Calculated properties

According to LC-ωPBE-D3(BJ)/SMD//B3LYP-D4, the wet-etch step in which aqueous OH⁻ breaks the Al-N bond of the AlN cluster model AlF2(H2O)-NHAl(OH)2(H2O) (3 further explicit waters, etchant at 1 mol/L, hydrolysis) (remark: this method missed its lab check; includes the metal's uptake of water; the metal may hold too few waters; forms with a further bridge, which can be much lower, were left out) has a Gibbs energy of the reactant complex relative to the separated reactants (25 °C) of -46.5 kJ/mol, a Gibbs energy of the transition state relative to the separated reactants (Al-N breaks, 25 °C) of -4.8 kJ/mol and a Gibbs energy of the product complex relative to the separated reactants (25 °C) of -85.1 kJ/mol.
At the ωB97M-V/SMD//B3LYP-D4 level, the aqueous cleavage of the Si-H bond of Si-H at a corner of a ten-atom cage cut from silicon and capped with H, as on a (111) face (a cluster model of silicon) by NH2O⁻ (3 further explicit waters, etchant at 1 mol/L, associative path) (remark: this method missed its lab check) shows a Gibbs energy of the reactant complex relative to the separated reactants (25 °C) of 22.8 kJ/mol, a Gibbs energy of the first transition state relative to the separated reactants (Si-O forms, 25 °C) of 32.2 kJ/mol, a Gibbs energy of the first intermediate relative to the separated reactants (adduct, 25 °C) of 2.8 kJ/mol, a Gibbs energy of the second transition state relative to the separated reactants (Si-H breaks, 25 °C) of 102.2 kJ/mol, a Gibbs energy of the second intermediate relative to the separated reactants (with the bond broken and a new group on the center, 25 °C) of 73.7 kJ/mol and a Gibbs energy of the third transition state relative to the separated reactants (H transfer, 25 °C) of 83.7 kJ/mol.
At the PBE0-D3(BJ)/SMD//B3LYP-D4 level, Ta–O bond scission in aqueous TaO(OH)2-OTaO(OH)2, a molecular model of Ta2O5, by H2O with the aid of NH3 (3 further explicit waters, etchant at 1 mol/L, hydrolysis) (remark: this method missed its lab check; includes the metal's uptake of water; the metal may hold too few waters; forms with a further bridge, which can be much lower, were left out) shows a Gibbs energy of the reactant complex relative to the separated reactants (25 °C) of -98.5 kJ/mol and a Gibbs energy of the product complex relative to the separated reactants (25 °C) of -43.8 kJ/mol.
According to ωB97M-V/C-PCM//B3LYP-D4, the aqueous cleavage of the Nb-O bond of NbO(OH)2-ONbO(OH)2 (a cluster model of Nb2O5) by HF2⁻ (3 further explicit waters, etchant at 1 mol/L, a path on which the metal first binds the new group) (remark: this method missed its lab check; includes the metal's uptake of water; the metal may hold too few waters; forms with a further bridge, which can be much lower, were left out) has a Gibbs energy of the reactant complex relative to the separated reactants (25 °C) of -48.5 kJ/mol, a Gibbs energy of the second transition state relative to the separated reactants (Nb-F forms, 25 °C) of -80.4 kJ/mol, a Gibbs energy of the second intermediate relative to the separated reactants (with the bond whole and a new group other than water on the metal, 25 °C) of -149.1 kJ/mol and a Gibbs energy of the product complex relative to the separated reactants (25 °C) of -126.5 kJ/mol.
According to ωB97M-V/C-PCM//B3LYP-D4, Si–H bond oxidation in SiF3-H by aqueous H2SO5 (3 further explicit waters, etchant at 1 mol/L, its parts already together, multistep oxidation) (remark: this method missed its lab check) has a Gibbs energy of the reactant complex relative to the separated reactants (25 °C) of 33.0 kJ/mol, a Gibbs energy of the first transition state relative to the separated reactants (Si-O forms and H transfer, 25 °C) of 77.0 kJ/mol, a Gibbs energy of the intermediate relative to the separated reactants (adduct, 25 °C) of 65.2 kJ/mol, a Gibbs energy of the second transition state relative to the separated reactants (H-O forms, Si-H breaks, O-O breaks and H transfer, 25 °C) of 117.2 kJ/mol and a Gibbs energy of the product complex relative to the separated reactants (25 °C) of -424.1 kJ/mol.
At the ωB97M-V/C-PCM//B3LYP-D4 level, the aqueous cleavage of the Si-P bond of SiH2(OH)-PH2 (a cluster model of phosphorus-doped silicon) by OH⁻ with N(CH3)4⁺ (3 further explicit waters, etchant at 1 mol/L, its parts already together, associative path) (remark: this method missed its lab check) shows a Gibbs energy of the reactant complex relative to the separated reactants (25 °C) of -27.2 kJ/mol, a Gibbs energy of the first transition state relative to the separated reactants (Si-O forms and H transfer, 25 °C) of 24.2 kJ/mol, a Gibbs energy of the first intermediate relative to the separated reactants (adduct, 25 °C) of -17.5 kJ/mol, a Gibbs energy of the second intermediate relative to the separated reactants (with the bond broken and a new group on the center, 25 °C) of -42.4 kJ/mol, a Gibbs energy of the third transition state relative to the separated reactants (H transfer, 25 °C) of -35.4 kJ/mol and a Gibbs energy of the product complex relative to the separated reactants (25 °C) of -92.4 kJ/mol.
At the ωB97M-V/C-PCM//B3LYP-D4 level, the cleavage of the Sn–O bond in the tin-oxo resist model cluster Sn(CH3)(OH)2-OSn(OH)2CH3 by aqueous HBr (3 further explicit waters, etchant at 1 mol/L, its parts already together, a path on which the metal first binds the new group) (remark: this method missed its lab check; includes the metal's uptake of water; the metal may hold too few waters; forms with a further bridge, which can be much lower, were left out) shows a Gibbs energy of the reactant complex relative to the separated reactants (25 °C) of -59.0 kJ/mol, a Gibbs energy of the first transition state relative to the separated reactants (Sn-Br forms, 25 °C) of -52.6 kJ/mol, a Gibbs energy of the second transition state relative to the separated reactants (Sn-O breaks, 25 °C) of -52.2 kJ/mol and a Gibbs energy of the product complex relative to the separated reactants (25 °C) of -62.2 kJ/mol.
At the r2SCAN-D4/SMD//B3LYP-D4 level, the reaction of the silicon oxynitride model cluster Si(OSiH3)2(NH2)-NHSiH3 with aqueous H2PO4⁻ to break the Si–N bond (3 further explicit waters, etchant at 1 mol/L, associative path) (remark: this method missed its lab check) shows a Gibbs energy of the reactant complex relative to the separated reactants (25 °C) of 10.0 kJ/mol, a Gibbs energy of the first intermediate relative to the separated reactants (adduct, 25 °C) of -20.5 kJ/mol, a Gibbs energy of the second transition state relative to the separated reactants (H transfer, 25 °C) of 7.4 kJ/mol, a Gibbs energy of the second intermediate relative to the separated reactants (adduct, 25 °C) of 1.0 kJ/mol, a Gibbs energy of the third transition state relative to the separated reactants (Si-N breaks, 25 °C) of 20.6 kJ/mol and a Gibbs energy of the product complex relative to the separated reactants (25 °C) of -59.0 kJ/mol.
According to ωB97M-V/C-PCM//B3LYP-D4, Zr-O bond scission by aqueous HF2⁻ in Zr(OSiH3)2(OH)-OSiH3 (a model cluster for Zr silicate) (3 further explicit waters, etchant at 1 mol/L, a path on which the metal first binds the new group) (remark: this method missed its lab check; includes the metal's uptake of water; the metal may hold too few waters; forms with a further bridge, which can be much lower, were left out) has a Gibbs energy of the reactant complex relative to the separated reactants (25 °C) of -46.8 kJ/mol, a Gibbs energy of the first transition state relative to the separated reactants (Zr-F forms and Zr-O breaks, 25 °C) of -9.3 kJ/mol, a Gibbs energy of the first intermediate relative to the separated reactants (with the bond whole and a new group other than water on the metal, 25 °C) of -92.3 kJ/mol, a Gibbs energy of the second transition state relative to the separated reactants (Zr-F forms and Zr-O breaks, 25 °C) of -56.0 kJ/mol, a Gibbs energy of the second intermediate relative to the separated reactants (with the bond whole and a new group other than water on the metal, 25 °C) of -125.3 kJ/mol and a Gibbs energy of the third transition state relative to the separated reactants (H transfer, 25 °C) of -88.3 kJ/mol.
According to LC-ωPBE-D3(BJ)/SMD//B3LYP-D4, the aqueous cleavage of the Ga-N bond of GaF2(H2O)-NHGa(OH)2(H2O) (a cluster model of GaN) by HF2⁻ (3 further explicit waters, etchant at 1 mol/L, a path on which the metal first binds the new group) (remark: this method missed its lab check; includes the metal's uptake of water; the metal may hold too few waters; forms with a further bridge, which can be much lower, were left out) has a Gibbs energy of the reactant complex relative to the separated reactants (25 °C) of -4.6 kJ/mol, a Gibbs energy of the first transition state relative to the separated reactants (Ga-F forms, 25 °C) of 21.3 kJ/mol, a Gibbs energy of the first intermediate relative to the separated reactants (with the bond whole and a new group other than water on the metal, 25 °C) of -7.3 kJ/mol, a Gibbs energy of the second transition state relative to the separated reactants (Ga-F forms, 25 °C) of 11.3 kJ/mol, a Gibbs energy of the second intermediate relative to the separated reactants (with the bond whole and a new group other than water on the metal, 25 °C) of -24.8 kJ/mol and a Gibbs energy of the product complex relative to the separated reactants (25 °C) of -29.2 kJ/mol.
At the LC-ωPBE-D3(BJ)/SMD//B3LYP-D4 level, the aqueous-phase attack of the H2PO4⁻ ion that cleaves the Si–N bond of Si(NHSiH3)(NH2)2-NH2 (a cluster representing silicon nitride) (3 further explicit waters, etchant at 1 mol/L, associative path) (remark: this method missed its lab check) shows a Gibbs energy of the reactant complex relative to the separated reactants (25 °C) of 6.1 kJ/mol, a Gibbs energy of the first transition state relative to the separated reactants (Si-O forms, 25 °C) of 23.1 kJ/mol, a Gibbs energy of the intermediate relative to the separated reactants (adduct, 25 °C) of -28.9 kJ/mol, a Gibbs energy of the second transition state relative to the separated reactants (Si-N breaks, 25 °C) of -16.0 kJ/mol and a Gibbs energy of the product complex relative to the separated reactants (25 °C) of -62.2 kJ/mol.
According to r2SCAN-D4/SMD//B3LYP-D4, Si–N bond scission by NH4⁺/HF2⁻ in water for the Si(OH)3-NHSi(OH)3 cluster model of silicon nitride (3 further explicit waters, etchant at 1 mol/L, its parts already together, associative path) (remark: this method missed its lab check) has a Gibbs energy of the reactant complex relative to the separated reactants (25 °C) of -2.7 kJ/mol, a Gibbs energy of the first transition state relative to the separated reactants (Si-F forms, 25 °C) of 38.5 kJ/mol, a Gibbs energy of the first intermediate relative to the separated reactants (adduct, 25 °C) of 16.8 kJ/mol, a Gibbs energy of the second transition state relative to the separated reactants (H transfer, 25 °C) of 22.0 kJ/mol, a Gibbs energy of the second intermediate relative to the separated reactants (adduct, 25 °C) of -18.1 kJ/mol and a Gibbs energy of the third transition state relative to the separated reactants (Si-N breaks, 25 °C) of -13.4 kJ/mol.